Simulation summary

Crystal & Symmetry & Method & Result \\
\hline
YAgGa & C2/m & r²SCAN & partial DOS of Y 4d states at E_F per eV and Y atom 0.67; partial DOS of Ag 4d states at E_F per eV and Ag atom 0.051; partial DOS of Ga 4s states at E_F per eV and Ga atom 0.024; partial DOS of Ga 4p states at E_F per eV and Ga atom 0.41 \\
TiNb5 & Cmmm & r²SCAN & partial DOS of Ti 3d states at E_F per eV and Ti atom 1.72; partial DOS of Nb 4d states at E_F per eV and Nb atom 1.16 \\
La2Pd3InSn4 & P-4m2 & r²SCAN & partial DOS of Sn 5p states at E_F per eV and Sn atom 0.30 \\
La5Sn2N2 & P4/mmm & r2SCAN+rVV10 & partial DOS of La 5d states at E_F per eV and La atom 0.46; partial DOS of La 4f states at E_F per eV and La atom 0.042; partial DOS of Sn 5s states at E_F per eV and Sn atom 0.006; partial DOS of Sn 5p states at E_F per eV and Sn atom 0.17; partial DOS of N 2p states at E_F per eV and N atom 0.020 \\
ordered TiTa2.5Nb0.5 & I4/mmm & r²SCAN & partial DOS of Ti 3d states at E_F per eV and Ti atom 1.46; partial DOS of Ta 5d states at E_F per eV and Ta atom 1.05; partial DOS of Nb 4d states at E_F per eV and Nb atom 0.90 \\
Mn2Ni4Zn2C & I4/mmm & r²SCAN & partial DOS of Mn 3d states at E_F per eV and Mn atom 0.15; partial DOS of Ni 3d states at E_F per eV and Ni atom 0.22; partial DOS of Zn 3d states at E_F per eV and Zn atom 0.004; partial DOS of C 2p states at E_F per eV and C atom 0.11 \\
Ti3Te4 & P6_3/m & r2SCAN+rVV10 & partial DOS of Ti 3d states at E_F per eV and Ti atom 0.85; partial DOS of Te 5s states at E_F per eV and Te atom 0.003; partial DOS of Te 5p states at E_F per eV and Te atom 0.064 \\
VNi14Sn & P4/mmm & r²SCAN & partial DOS of V 3d states at E_F per eV and V atom 1.12; partial DOS of Ni 3d states at E_F per eV and Ni atom 1.14; partial DOS of Sn 5s states at E_F per eV and Sn atom 0.022; partial DOS of Sn 5p states at E_F per eV and Sn atom 0.29 \\
Mg2Pd5GeSi2 & P4/mbm & r²SCAN & partial DOS of Pd 4d states at E_F per eV and Pd atom 0.23; partial DOS of Ge 4s states at E_F per eV and Ge atom 0.11; partial DOS of Ge 4p states at E_F per eV and Ge atom 0.46; partial DOS of Si 3p states at E_F per eV and Si atom 0.50 \\
Ba2Au2Ga & C2/m & r²SCAN & partial DOS of Ba 5d states at E_F per eV and Ba atom 0.60; partial DOS of Au 5d states at E_F per eV and Au atom 0.069; partial DOS of Ga 4s states at E_F per eV and Ga atom 0.035; partial DOS of Ga 4p states at E_F per eV and Ga atom 1.19 \\
L21 ScPd2Ga & - & r²SCAN & partial DOS of Sc 3d states at E_F per eV and Sc atom 0.59; partial DOS of Pd 4d states at E_F per eV and Pd atom 0.25; partial DOS of Ga 4s states at E_F per eV and Ga atom 0.054; partial DOS of Ga 4p states at E_F per eV and Ga atom 0.54 \\
ZrAu2Al2 & P4/nmm & r²SCAN & partial DOS of Zr 4d states at E_F per eV and Zr atom 1.04; partial DOS of Au 5d states at E_F per eV and Au atom 0.083; partial DOS of Al 3p states at E_F per eV and Al atom 0.21 \\
Sc2PtAs & Amm2 & r²SCAN & partial DOS of Sc 3d states at E_F per eV and Sc atom 0.50; partial DOS of Pt 5d states at E_F per eV and Pt atom 0.11; partial DOS of As 4s states at E_F per eV and As atom 0.005; partial DOS of As 4p states at E_F per eV and As atom 0.053 \\
HfZn2Si & P4/mmm & r²SCAN & partial DOS of Hf 5d states at E_F per eV and Hf atom 0.57; partial DOS of Zn 3d states at E_F per eV and Zn atom 0.011; partial DOS of Si 3p states at E_F per eV and Si atom 0.17 \\
U3Bi4 & I-43d & r2SCAN+rVV10 & partial DOS of U 6d states at E_F per eV and U atom 0.35; partial DOS of U 5f states at E_F per eV and U atom 0.96; partial DOS of Bi 6s states at E_F per eV and Bi atom 0.015; partial DOS of Bi 6p states at E_F per eV and Bi atom 0.33 \\
Th6TcIn2 & P-62m & r²SCAN & partial DOS of Th 6d states at E_F per eV and Th atom 0.70; partial DOS of Th 5f states at E_F per eV and Th atom 0.23; partial DOS of Tc 4d states at E_F per eV and Tc atom 0.34; partial DOS of In 5s states at E_F per eV and In atom 0.066; partial DOS of In 5p states at E_F per eV and In atom 0.38 \\